DFT results

With r2SCAN with HSE06 band edges, we obtain for substitutional Al on the Ti site (AlTi) in monoclinic BIT (at (0.58, 0.25, 0.36) on Wyckoff site 2a, growth optimized to form this defect) (remark: further charges may be stable) a defect formation energy at mid-gap of 0.06 eV. Calculations on interstitial Br in Cs3Bi2Br9 [P-3m1] (in the growth that favours it most) with r2SCAN+rVV10 with HSE06 band edges yield a formation energy at the VBM for charge state +1 of 1.32 eV, a formation energy at the VBM for charge state 0 of 1.35 eV and a formation energy at the VBM for charge state -1 of 2.64 eV. With r2SCAN with HSE06 band edges, we obtain for Ge on P's site in MnP4 [Cc] (site 4a at 0.03 0.42 0.76, in the growth that favours it most) (remark: further charges may be stable) a formation energy at the VBM for charge state 0 of 1.48 eV and a formation energy at the VBM for charge state -1 of 1.54 eV. Calculations on the N vacancy (VN) in La5O2NS4 [C2/m, #12] with r2SCAN with HSE06 band edges (remark: further charges may be stable) yield an E(3+/2+) - E_VBM of 1.05 eV, an E_CBM - E(3+/2+) of 1.22 eV, an E(2+/+) - E_VBM of 1.98 eV and an E_CBM - E(2+/+) of 0.29 eV. Calculations on the (112) surface of LaRhP [I41md] (ending in Rh over La) with DFT (r2SCAN) yield a vacuum work function of 3.3 eV. Calculations on SrCu2Se2O6Cl2(001) surface [P21, #4] (Cu-terminated, with SeO2Cl beneath) with DFT (r2SCAN) yield a magnetization integrated within the sphere around each topmost Cu atom of 0.60 μ_B. With DFT (r2SCAN), we obtain for CdNi2Pr2(110) surface [P4/mbm, #127] (terminated by half a plane of Cd, with Pr beneath) a change in distance of the outermost Cd atoms from the slab midplane on relaxation of -0.27 Å. Calculations on RhYGe2(001) surface [Immm, #71] (terminated by 2 Y, with 2 Ge beneath) with DFT (r2SCAN) yield a vacuum work function of 2.5 eV. With DFT (r2SCAN), we obtain for bcc elemental rubidium(211) surface (Rb-terminated, with Rb beneath) a vacuum work function of 2.1 eV. As measured, Rb (bcc, Im-3m) has a work function of 2.16 eV (polycrystal, photoelectric). Calculations on a Li antisite on the Sc site (LiSc) in lithium scandium oxide (LiScO2) [I41/amd, #141] (growth conditions most conducive to defect formation) with r2SCAN with HSE06 band edges (remark: further charges may be stable) yield a defect formation energy at mid-gap of -0.76 eV. Calculations on Fe replacing Tm in TmAgSe2 [P2_12_12_1] with r2SCAN with HSE06 band edges (remark: further charges may be stable; 4f levels left out) yield an acceptor ionization energy (0/-) of 0.56 eV, an E_CBM - E(0/-) of 1.49 eV, an E(-/2-) - E_VBM of 1.77 eV and an E_CBM - E(-/2-) of 0.28 eV. Calculations on substitutional Nb on the Mo site (NbMo) in P-phase copper(I) tetrathiomolybdate with hybrid DFT (HSE06) yield an acceptor ionization energy (0/-) of 0.46 eV and an E_CBM - E(0/-) of 1.37 eV. With hybrid DFT (HSE06), we obtain for Al2Ag2Te3Se(20-1) surface [C2, #5] (Ag-terminated, with Se beneath, from the bulk band edges) an ionisation energy of 5.7 eV. Calculations on PtErSb(311) surface [F-43m, #216] (terminated by half a plane of Er, with Pt beneath, from the bulk band edges) with DFT (r2SCAN) (remark: 4f levels left out) yield an electron affinity χ of 3.2 eV. Calculations on substitutional Cl on the O site (ClO) in Y7LaO12 [C2/c, #15] (Wyckoff position 8f (0.13, 0.36, 0.03)) with hybrid DFT (HSE06) yield an E(+/0) - E_VBM of 4.64 eV, a donor ionization energy (+/0) of 0.93 eV, an acceptor ionization energy (0/-) of 5.28 eV and an E_CBM - E(0/-) of 0.29 eV. Calculations on Sn5Li13(10-10) surface [P-3m1, #164] (Li4Sn2-terminated, with Li4Sn2 beneath and, on the other side, Li5Sn-terminated, with Li4Sn2 beneath) with DFT (r2SCAN) yield an average surface energy of 0.81 J/m2 and a half the trace of the mean surface stress tensor (tensile positive) of -0.2 N/m. Calculations on the F vacancy (VF) in zinc hexafluorostannate (ZnSnF6) [R-3, #148] with r2SCAN with HSE06 band edges yield a number of unpaired electrons (q = +1) of 0.00, a number of unpaired electrons (q = 0) of 1 and a number of unpaired electrons (q = -1) of 0.00. Calculations on SbO5P(001) surface [C2/c, #15] (terminated by half a plane of Sb, with O beneath, from the bulk band edges) with DFT (r2SCAN) yield an ionisation energy of 8.0 eV. With r2SCAN+rVV10, we obtain for the neutral O vacancy (VO) in Bi2OS2 [P4/nmm, #129] (at the O-rich extreme) an unrelaxed formation energy E_f of 4.03 eV and a change in total magnetic moment of 0.0 μ_B. With r2SCAN+U, we obtain for Ni2MgO3(101) surface [Immm, #71] (NiO-terminated, with MgO beneath, from the bulk band edges) an electron affinity χ of 1.9 eV. Calculations on GaHf2C(10-14) surface [R-3m, #166] (Hf-terminated, with GaC beneath) with DFT (r2SCAN) yield a surface energy per unit area of 1.7 J/m2. Calculations on AlGa2Co3(100) surface [P4/mmm, #123] (terminated by half a plane of Ga2Al, with 3 Co beneath) with DFT (r2SCAN) yield a vacuum work function of 4.4 eV. With r2SCAN+U, we obtain for Zr2FeNaF11(11-1) surface [C2/m, #12] (F-terminated, with F and Zr beneath, from the bulk band edges) an electron affinity χ of 3.0 eV. With r2SCAN with HSE06 band edges, we obtain for a Mg antisite on the K site (MgK) in MgKP3O9 [P-6c2, #188] a number of unpaired electrons (q = +1) of 0.00, a number of unpaired electrons (q = 0) of 1 and a number of unpaired electrons (q = -1) of 0.00. Calculations on the (001) surface of Ba2TeF2 [I4/mmm] (ending in half a plane of Te over Ba) with r2SCAN+rVV10 yield an occupied surface-state level above the bulk VBM of 0.41 eV, an E_CBM − ESS (lowest unoccupied surface state) of 0.36 eV and a mean of the two principal surface stresses (tension positive) of -0.5 N/m. Calculations on the neutral O vacancy (VO) in strontium orthoborate (Sr3(BO3)2) [R-3c, #167] (at the O-rich extreme) with DFT (r2SCAN) yield a ΔEf of 6.7 eV. Calculations on the O vacancy (VO) in tellurium(IV) oxide (TeO2) [C2/c, #15] with r2SCAN+rVV10 with HSE06 band edges yield a zero-phonon transition energy for electron capture by the q = +2 defect of 2.16 eV, a relaxation energy E_rel (electron capture, initial charge +2) of 1.08 eV, an average phonon energy for electron capture in charge state +2 of 27 meV, a lower-bound Huang-Rhys factor for capture of an electron by the defect with charge +2 of 39.7, a classical barrier height Eb for radiationless electron capture at defect charge +2 of 0.27 eV and a free-to-bound emission peak (radiative electron capture, initial q = +2) of 1.09 eV. With r2SCAN with HSE06 band edges, we obtain for N vacancy in Li5La5Si4N12 [P-4b2] (site 8i at 0.03 0.33 0.81, in the growth that favours it most) a defect formation energy at mid-gap of 0.50 eV. Calculations on In on Ge's site next to interstitial O in diamond-cubic Ge [Fd-3m] with hybrid DFT (HSE06) yield a binding energy Eb (In_Ge (q = -1) + O_i (q = 0) ⇌ (In_Ge–O_i) (q = -1), energy cost of separating the pair) of -0.07 eV. Calculations on AlInAg2Se4(101) surface [I-4, #82] (Se-terminated, with In beneath and, on the other side, Ag-terminated, with Se and Ag beneath) with r2SCAN+rVV10 yield an average surface energy of 0.47 J/m2 and a half the trace of the mean surface stress tensor (tensile positive) of 0.1 N/m. Calculations on the P vacancy (VP) in skutterudite iridium triphosphide (growth conditions most conducive to defect formation) with r2SCAN with HSE06 band edges yield a formation energy at the VBM for charge state +1 of 4.09 eV, a formation energy at the VBM for charge state 0 of 3.44 eV, a formation energy at the VBM for charge state -1 of 3.46 eV and a formation energy at the VBM for charge state -2 of 3.98 eV. Calculations on a C antisite on the Si site (CSi) in Ho2Si4CN6 [P21/c, #14] (Wyck. 4e, frac. coords [0.5, 0.52, 0.25]) with r2SCAN with HSE06 band edges (remark: 4f levels left out) yield an E(2+/0) - E_VBM of 0.92 eV, an E_CBM - E(2+/0) of 3.51 eV, an E(0/2-) - E_VBM of 3.81 eV and an E_CBM - E(0/2-) of 0.61 eV.